Computed values

[LAK on r²SCAN geometries] amorphous InGaZnO₄ (a-InGaZnO₄), Ga atom (bonded to 4 O and 1 H; to 4 O without the defect; 1.68 Å from the defect) at interstitial H (charge -1; as H on metal; nearest metals Zn at 1.6 Å, Ga at 1.7 Å, Zn at 3.0 Å, Zn at 3.2 Å and Ga at 3.3 Å) (remark: such values missed their lab check; a learned potential made the glass; usually not the lowest form at this charge): ⁷¹Ga NMR quadrupolar coupling parameter C_Q = 14.4 MHz
[LAK on r²SCAN geometries] amorphous Ga₂O₃ (a-Ga₂O₃), Ga atom (bonded to 6 O; to 5 O without the defect; 3.86 Å from the defect) at an O vacancy holding two H (charge 0; as two H on metals; the missing O was bonded to 3 Ga; nearest metals Ga at 1.7 Å, Ga at 1.9 Å, Ga at 2.1 Å, Ga at 2.9 Å and Ga at 3.2 Å) (remark: such values missed their lab check; a learned potential made the glass): ⁷¹Ga NMR quadrupolar coupling parameter C_Q = 29.5 MHz